r2SCAN gives orthorhombic Nb$_6$Mo$_5$Al in Immm, no. 71 a shear modulus of 78.5 GPa, a Young's modulus of 209 GPa, a Poisson ratio of 0.33, a density of 8.80 g/cm³, a hydrostatic bulk modulus of 210 GPa and a universal anisotropy index of 0.15.

r2SCAN+U+rVV10 gives hexagonal Cs$_3$Fe$_2$Cl$_9$ in P6$_3$/mmc, no. 194 a formation energy of -1.70 eV per atom.